DFT results

At the ωB97M-V/SMD//B3LYP-D4 with no outer waters level, the aqueous species RuO3(OH)2²⁻ (trigonal bipyramidal, triplet) shows an intrinsic atomic orbital charge on Ru of 1.82 e, a mean intrinsic atomic orbital charge per hydroxide ligand of -0.65 e, a mean intrinsic atomic orbital charge per oxo ligand of -0.84 e, an intrinsic atomic orbital charge on the most positive H of 0.366 e and a spin population on Ru of 1.15.

According to rev-vdW-DF2, O2 adsorbed on Si-terminated Mo5Si3(110) (remark: some starts fell apart, so it may be short-lived) has a shortest bond from adsorbate O to surface Si of 1.71 Å and a O-O bond length within the adsorbate of 1.52 Å.

According to DFT-r2SCAN, H at the coincidence interface of Ir(111) with TiN(001) (one solute atom per 1.02 nm², matched at 16:11 surface cells, rotated by 4.3°, TiN strained by 3.6% and 0.3%) (remark: not checked against measurements; an idealized interface, with no sites tried inside the TiN) has a free-surface segregation energy from an interstitial site in bulk Ir (negative if bound) (solute on the Ir fracture surface) of -1.53 eV.

At the HSE06 on r²SCAN geometries level, an O atom (neighbours Ga at 1.81 Å (which has 4 O), Zn at 1.99 Å (4 O), In at 2.06 Å (4 O); 1.8 Å from the defect) at an O vacancy (charge +2; the missing O was bonded to 3 In and 1 Ga; nearest metals Ga at 2.1 Å, In at 2.4 Å, In at 2.4 Å, In at 2.6 Å and In at 3.1 Å) in low-density a-InGaZnO4 model with ρ = 5.53 g·cm⁻³ (remark: such values missed their lab check; a learned potential made the glass) shows a quadrupole coupling C_Q of ¹⁷O of 5.52 MHz and a field-gradient asymmetry η of 0.57.